DFT results

[r2SCAN on HSE06 geometries] monoclinic zirconium oxide (space group P2_1/c), nearest-neighbor Hf(Zr)–La(Zr) pair, charge 0, spin 1/2, about C1 symmetry, nucleus: Zr with 7 O at 2.04 to 2.25 Å, 3.19 Å from the atom with the most spin (remark: a lower, rearranged state exists; the isotropic part lacks core polarization; in a test radical the isotropic part was over 25% off the all-electron value): ⁹¹Zr anisotropic hyperfine coupling constant b (A∥ = a + 2b) = 0.18 MHz